Compound  Symmetry  System  Functional  Remark  Result  measured
β-Si3N4  P63/m  started as P63  GGA-PBEsol  -  theoretical bandgap 4.11 eV  Si3N4 (amorphous): band gap 5.0 eV (298 K)
Sr2Pd2Zn  C2/c  -  MACE-MPA-0 (machine-learned potential)  -  bulk modulus K 43 GPa  -
ScNbC2  R-3m  -  PET-OMat-S (machine-learned potential)  without LO-TO splitting  maximum zone-center phonon frequency (no LO-TO splitting) 672 cm-1  -
KLaC2O6  Cm  +3% biaxial strain in the (001) plane, other dimensions held  GGA-PBEsol  -  total energy per atom referenced to zero strain 6.398 meV/atom; half-trace of the in-plane stress tensor (compression negative) 2.771 GPa  -